We ran DFT-r2SCAN on a neutral V vacancy in VIr2Al8 (Immm) (V-rich) and found that its formation enthalpy is 1.51 eV.
We ran DFT-r2SCAN on a neutral S vacancy in orthorhombic Sc2SrS4 (Pnma) (S-rich) and found that its formation enthalpy is 4.30 eV.
We ran DFT-r2SCAN on a neutral Ta vacancy in monoclinic TaMn2Se6 (C2/m) (Ta-rich) and found that its formation enthalpy is 3.75 eV.
When a neutral Br vacancy in cubic Pr3AsBr3 (I4_132) (Br-rich) is calculated with r²SCAN+rVV10, the formation enthalpy is 4.11 eV.